Formula	Theory	Adatom–N bond length (shortest) at the most stable site [Å]	Height h at the preferred adsorption site, above the top atom of the clean surface [Å]	QTAIM (Bader) charge at the minimum-energy site [e]	abs(μ_spin) on the adatom (Hirshfeld, lowest site) [μB]
Si adatom on bare TiN(100)	r2SCAN+rVV10	1.80	1.64	0.08	0.00